At the r²SCAN level, a (1 1 2)-oriented Co3Ni3Ti2 surface (Pmmm) (slab: large) shows a hydrogen adsorption energy calculated with the r²SCAN functional of -0.84 eV, a nitrogen adsorption energy calculated with the r²SCAN functional of -1.11 eV and a hydrogen adsorption energy minus nitrogen adsorption energy with the r2SCAN meta-GGA functional of 0.27 eV.
According to DD-RSH-CAM with spin-orbit coupling, CuHgBeAlTe4 (I-4) has a calculated band gap of 1.93 eV.
According to the study of doping limits (r²SCAN+rVV10, against HSE06's band edges), CaIn2Se4 (R-3m) has an E_pin(p-type) − E_VBM of 0.96 eV and an n-type pinning energy below the CBM of -1.11 eV.
According to r²SCAN+U+rVV10, shcherbinaite (O5V2) has a shear modulus of 40 GPa and a modulus of elasticity of 102 GPa.
At the r²SCAN level, Al3Fe5MnTiW2 (I-4m2) shows a theoretical density of 9.46 g cm⁻³, an energy relative to the most stable decomposition products of 34 meV atom⁻¹ and an atomization energy per atom of 5.02 eV/atom.
According to HSE, CsLuSi4Te10 (I-4) has a calculated band gap of 2.40 eV.
At the r²SCAN level, MnN8Sc3Zr4 (C222) shows a volume per atom of 11.7 Å³/atom.
According to r²SCAN, C2Ge2Ta3 (P-3m1) has a formation energy per atom of -0.40 eV/atom.
At the r²SCAN+rVV10 level, OSbTl3 (Cm) shows a volume per atom of 26.8 Å³/atom.
According to r²SCAN, the (001) surface of NiCu4Zn (C2) has a molecular H2 adsorption energy (DFT, r2SCAN) of -0.45 eV.
According to r²SCAN, AgIrO3 (F-43m) (remark: the magnetic order is undecided) has a highest magnetic moment on any atom of 0.19 μ_B, a saturation magnetization of 0.10 T, a modulus of the electron spin polarization P(EF) of 21 % and an energy change from FM to the most stable non-FM ordering of 2 meV per magnetic atom.
According to HSE06, as a correction to r²SCAN+rVV10, a (1 1 0)-oriented F4InO16S4Tl3 surface (P-1) has an IP (HSE06) of 9.70 eV and a hybrid-functional (HSE06) electron affinity at the most stable facet of 5.80 eV.